Computed values

NH2 adsorbed on Ir(111), with a quarter layer of O in fcc hollows (2×2), coverage 0.98 per nm², intact | RPBE | shortest adsorbate–surface N–Ir distance: 2.08 Å
N$_{2}$/IrAl(110) with mixed Al/Ir termination | rev-vdW-DF2 | shortest N-Ir distance (adsorbate N, surface Ir): 1.95 Å | d(N–N) in the adsorbate: 1.12 Å
clean IrO$_{2}$(110) with adsorbed NH$_{3}$, coverage 0.83 per nm², intact | rev-vdW-DF2 (remark: the thin slab distorts) | shortest adsorbate–surface N–Ir distance: 2.08 Å